DFT results

At the DFT (PBEsol) level, iron incorporated on the molybdenum sublattice (Fe(Mo)) (site 2 of 3) in trigonal TiMo3C2Si2 (space group No. 156) (with 8.33% iron) shows a lattice parameter a of 3.076 angstrom, a lattice constant c of 12.09 angstrom, a mean dopant–neighbour distance over the 3 closest atoms of 1.945 angstrom and a ΔV/V (per-atom volumes) of -1.233 %.
At the DFT (PBE) level, alpha-Sn (space group Fd-3m) shows a lattice parameter a of 6.653 angstrom, a density of 5.355 g/cm³, a mean nearest-neighbor separation of 2.881 angstrom and a shortest distance between non-H atoms of 2.881 angstrom. In experiments on Sn (Fd-3m), a = 6.489 Å (α, diamond, below 13 C) and the density is 5.8 g/cm³ (grey, cubic, 298 K).